Computed values

crystal, case, method, remark, "log10 k∞ at 100 °C (upper limit, k∞ in cm³ molecule⁻¹ s⁻¹)", "log10 k∞ at 200 °C (upper limit, k∞ in cm³ molecule⁻¹ s⁻¹)", "log10 k∞ at 300 °C (upper limit, k∞ in cm³ molecule⁻¹ s⁻¹)", "log10 k∞ at 400 °C (upper limit, k∞ in cm³ molecule⁻¹ s⁻¹)"
the gas-phase ligand exchange MoO2I2 + Al(CH3)2Cl → MoO2ClI + Al(CH3)2I, -, collision-limit rate theory on ωB97M-V//ωB97X-D3(BJ), "not checked against measurements; no saddle was found, and the real rate may be far lower", -11.1, -10.7, -10.4, -10.2
gas-phase formation of TiHI3 and AlH2I from TiI4 and AlH3 via ligand exchange, -, collision-limit rate theory on PBE0-D3(BJ)//ωB97X-D3(BJ), "not checked against measurements; no saddle was found, and the real rate may be far lower; a second search found a slower path, over a saddle", -10.6, -9.9, -9.6, -9.4
"RhCl(CO)2 + SiH3N(CH3)2 → Rh(N(CH3)2)(CO)2 + SiH3Cl (ligand exchange, gas phase)", -, collision-limit rate theory on PW6B95-D3(BJ)//ωB97X-D3(BJ), "not checked against measurements; no saddle was found, and the real rate may be far lower; the pair may be trapped as a complex", -14.2, -13.4, -12.9, -12.5
gas-phase formation of In(C2H5)F2 and Al(C2H5)2F from InF3 and Al(C2H5)3 via ligand exchange, -, collision theory for hard spheres 5 Å across, "not checked against measurements; no saddle was found, and the real rate may be far lower; the pair may be trapped as a complex", -9.6, -9.5, -9.5, -9.4
the gas-phase ligand exchange Al(CH3CH(CH3)O)(CH3)2 + SiH2Cl2 → Al(CH3)2Cl + SiH2ClOCH(CH3)2, -, collision theory for hard spheres 5 Å across, "not checked against measurements; no saddle was found, and the real rate may be far lower; a second search found a slower path, over a saddle", -9.5, -9.5, -9.4, -9.4
gas-phase formation of Al(C2H5)(CH3)2 and ZnH(C2H5) from AlH(CH3)2 and Zn(C2H5)2 via ligand exchange, -, collision-limit rate theory on CCSD(T)//ωB97X-D3(BJ), "not checked against measurements; no saddle was found, and the real rate may be far lower", -9.5, -9.4, -9.4, -9.4
the gas-phase ligand exchange Al(CH3)2Cl + Zn(C2H5)2 → Al(C2H5)(CH3)Cl + Zn(C2H5)(CH3), -, collision-limit rate theory on PW6B95-D3(BJ)//ωB97X-D3(BJ), "not checked against measurements; no saddle was found, and the real rate may be far lower", -9.6, -9.6, -9.5, -9.5
"gas-phase conversion of the N,N'-dimethylacetamidinate complex Ir(Me-amd)(CO) to IrH(Me-amd)(SiH3)(CO) by oxidative addition of SiH4", "Me-amd: N,N'-dimethylacetamidinate", collision theory for hard spheres 5 Å across, "not checked against measurements; no saddle was found, and the real rate may be far lower; may be far slower at low pressure", -9.4, -9.3, -9.3, -9.3